Calculated properties

We ran r2SCAN with HSE06's shift on a-GeSbSe (atomic ratio Ge:Sb:Se = 34:34:32) (remark: a learned potential made the glass; this method failed a lab check: Tauc gap, between like materials) and found that its calculated Tauc band gap is 0.491 eV.

When a-GeAsTe (atomic ratio Ge:As:Te = 27:20:53) is calculated with r2SCAN with HSE06's shift (remark: a learned potential made the glass; this method failed a lab check: Tauc gap, between like materials), the calculated Tauc band gap is 0.594 eV.

We ran r2SCAN+U with HSE06's shift on amorphous Al69La26Si5 oxide (remark: a learned potential made the glass) and found that its calculated Tauc band gap is 5.901 eV and its refractive index at 633 nm is 1.792.

When a-Al–La–O–N (32.3 at.% Al, 9.7 at.% La, 48.2 at.% O and 9.9 at.% N) is calculated with r2SCAN+U with HSE06's shift (remark: a learned potential made the glass), the calculated Tauc band gap is 4.749 eV and the refractive index at 633 nm is 1.851.

When a-Si₂₁.₄La₉.₃Al₅O₆₄.₃ is calculated with r2SCAN+U with HSE06's shift (remark: a learned potential made the glass), the calculated Tauc band gap is 6.540 eV and the refractive index at 633 nm is 1.672.

When amorphous Sb11Te89 is calculated with r2SCAN with HSE06's shift, the calculated Tauc band gap is 0.659 eV.

We ran r2SCAN with HSE06's shift on amorphous Sb58Ga6Te30S6 (remark: a learned potential made the glass; this method failed a lab check: Tauc gap, between like materials) and found that its calculated Tauc band gap is 0.320 eV.

We ran r2SCAN with HSE06's shift on a-AsSbTeS (atomic ratio As:Sb:Te:S = 10:53:30:7) (remark: a learned potential made the glass; this method failed a lab check: Tauc gap, between like materials) and found that its calculated Tauc band gap is 0.472 eV.